Within RPBE, a single adatom of Mo on Ta(110) with one quarter of its top-layer sites taken by Si (remark: not checked against measurements; a lower route may have been missed; the adatom is metastable, as it's lower once it enters or rearranges the surface; it may sink or react before it hops; the added element's arrangement is assumed) is found to have a surface exchange barrier of 0.632 eV. Within RPBE, one adsorbed Sn atom on an Pd(100) substrate (remark: the same calculation in r2SCAN+rVV10 missed its lab check on barriers; the program warned about an electronic state; the slab's magnetism may be an artefact) is found to have a surface exchange barrier of 0.713 eV.